- carborundum (SiC) (space group P-3m1): r2SCAN shear elastic modulus 192 GPa, Young's modulus 448 GPa [measured: SiC (phase not stated): shear modulus = 200 GPa (ceramic), Young's modulus = 440 GPa (298 K)]